Simulation summary

α-aluminium oxide in R-3c, #167, Zn(Al)–N(O) pair, charge -1, spin 1/2, about C1 symmetry, nucleus: O with 4 Al at 1.85 to 1.99 Å, 2.63 Å from the atom with the most spin / r2SCAN on HSE06 geometries / ¹⁷O quadrupolar coupling constant C_Q 2.18 MHz / Voronoi atomic spin population ρ 0.037 electrons
polar orthorhombic hafnium dioxide in Pca21, #29, Mg(Hf)–C(O) pair, charge +1, spin 1/2, on the O site with 3 Hf at a mean 2.10 Å, about C1 symmetry, nucleus: O with 1 C at 1.41 Å, 2 Hf at 2.16 to 2.32 Å and 1 Mg at 2.34 Å, 1.41 Å from the atom with the most spin / r2SCAN on HSE06 geometries (remark: the electron may be partly the host's own) / ¹⁷O quadrupolar coupling constant C_Q -7.73 MHz / Voronoi atomic spin population ρ 0.080 electrons
monoclinic zirconium oxide in P21/c, #14, Ga(Zr)–C(O) pair, charge 0, spin 1/2, on the O site with 3 Zr at a mean 2.09 Å, about C1 symmetry, nucleus: O with 1 C at 1.43 Å and 3 Zr at 2.17 to 2.30 Å, 1.43 Å from the atom with the most spin / r2SCAN on HSE06 geometries (remark: this charge is never the stable one) / ¹⁷O quadrupolar coupling constant C_Q -6.49 MHz / Voronoi atomic spin population ρ 0.091 electrons
ordered Hf0.5Zr0.5O2 in Pc, #7, V(O)–Y(Zr) pair, polar orthorhombic phase, Hf and Zr in alternate (001) planes, charge 0, spin 1/2, on the O site with 1 Hf and 2 Zr at a mean 2.11 Å, about C1 symmetry, nucleus: O with 2 Hf at 2.08 to 2.16 Å, 1 Zr at 2.13 Å and 1 Y at 3.00 Å, 4.78 Å from the atom with the most spin / r2SCAN on HSE06 geometries / ¹⁷O quadrupolar coupling constant C_Q 1.19 MHz / Voronoi atomic spin population ρ 0.041 electrons